compound & system & functional & result \\
\hline
CaF2-type uranium dinitride & (111)-oriented surface & r2SCAN+rVV10 & VBM depth below vacuum 5.64 eV \\
SiO2: α-quartz with 2 C, 1 N and 1 H added, and 2 Si removed, structure d53af6 & - & PBEsol & net change in energy since the start -0.23 eV \\